Computed values

## La<sub>2</sub>In<sub>3</sub>Si<sub>2</sub> [C2/m, No. 12]
r2SCAN results
electrons per atom (filled shells, La 5d): 2.3
band centre from the Fermi level (filled shells, La 5d): -2.20 eV
electrons per atom (filled shells, La 4f): 0.1
band centre from the Fermi level (filled shells, La 4f): -1.59 eV
electrons per atom (filled shells, In 5s): 1.2
band centre from the Fermi level (filled shells, In 5s): -5.19 eV